Crystal, Symmetry, Case, Functional, Remark, Result
NbTaCN, P3m1, "oxygen atom occupying a nitrogen lattice site (site 3 of 3), sublattice concentration 1/12", PBEsol, -, mean density of states in a window of roughly ±0.4 eV centred on EF 0.364 states/eV per atom
Ga7P2As3Sb2, R3m, "N substituting for P (site 1 of 2), 12.5% N", HSE06, -, calculated energy of the lowest unoccupied state relative to the highest occupied state 0.047 eV
AlCuNiNb, F4̄3m, "neutral nickel monovacancy, 32-atom cell, μi = μi(pure element)", r2SCAN, -, E_form 1.60 eV
InAgSTe(010) surface, Cc, 8.6 Å slab, r2SCAN, -, calculated minimum direct band gap 1.522 eV
Zr₂HfN(100) surface, Cmc2₁, 4.8 Å slab, r2SCAN, -, surface energy per unit area 2.14 J/m2
Mo₂TiS₃Se₃, Cm, "atomically thin sheet, 2 monolayers", HSE06+D3, -, calculated minimum direct band gap 0.845 eV
RuLa₂BaO₆, R3̄, "lutetium atom occupying a lanthanum lattice site, sublattice concentration 1/8", r2SCAN, -, M_tot per cell 8 Bohr magnetons; largest local spin magnetic moment μ_spin 1.549 Bohr magnetons
K₃H₂F(100) surface, Immm, 5.8 Å slab, HISS, -, calculated bandgap energy 3.74 eV
MnYGe, -, "slab cut parallel to the (001) plane, thickness t ≈ 14 Å (ordered-cell indices), La substitution at the outermost Y sites", HISS, -, calculated bandgap energy 0.00 eV
FrHPo, Amm2, "(010) surface, 6.2 Å film", HSE06, -, ionization potential (IP) 2.26 eV
CoIr₂Mn(100) surface, I4̄m2, 3.6 Å slab, PBEsol, -, total magnetic moment per atom 1.46 μ_B/atom
Cu₂Ag₅, C2/m, -, r2SCAN+D4, -, calculated bandgap energy 0.00 eV
CrHfP, -, "slab cut parallel to the (001) plane, about 8 Å thick, with iron in place of the outermost hafnium", r2SCAN, doubtful, calculated bandgap energy 0.00 eV
Bi₃Zn₄K, R3̄m, -, PBEsol, -, volume 27.9 Å³ per atom
cubic ZnO₂, -, "selenium atom occupying an oxygen lattice site, sublattice concentration 1/32", r2SCAN, -, unit-cell parameter a 4.928 Å; average distance from the dopant site to its nearest neighbor 1.810 Å; lattice volume change on a per-atom basis 3.418 %
SnRu₆Hf₅, Immm, "neutral boron interstitial defect, 24-atom cell, μi = μi(pure element)", BEEF-vdW, doubtful: it includes the strain energy of another functional's geometry, E_form 2.04 eV
Cr₃Si₄(110) surface, I4/mmm, 10.7 Å slab, r2SCAN+rVV10, -, electron work function 4.51 eV
Hf2TiSe4Te2, Cm, -, PET-OMat-S (machine-learned potential), doubtful: it includes the strain energy of another functional's geometry, formation energy from the elements -1.09 eV/atom
Sn2ZnO3, Pmmn, -, MACE-MPA-0+D3(BJ) (machine-learned potential), without LO-TO splitting, top zone-centre optical mode 519 cm^-1
Sn₂ZrSe₆, P3̄1m, "atomically thin sheet, 1L", rVV10, -, ionization potential (IP) 6.20 eV
NbCs₂FrO₄, I4̄2m, -, vdW-DF-cx, -, me* 0.44 m₀
Si₂CGe(110) surface, Fmm2, 13.0 Å slab, PBEsol, -, surface energy per unit area 1.11 J/m2
Ga₂RuHf₆, P6̄2m, "cadmium atom occupying a gallium lattice site, sublattice concentration 1/6", HSE12s, -, mean density of states in a window of roughly ±0.4 eV centred on EF 0.835 states/eV per atom
CaP₄(010) surface, P2₁/c, 10.3 Å slab, r2SCAN+D3(BJ)-ATM, -, conduction band minimum below the vacuum level 3.66 eV